Formula; Space group; Functional; Result
Li6LaAs3; P1; r²SCAN; "density 3.74 g/cm³; cohesive energy 3.16 eV/atom"
Mg3Be2SiON4; P3m1; r²SCAN; "density 3.54 g/cm³; energy above competing phases 120 meV/atom; cohesive energy 5.05 eV/atom"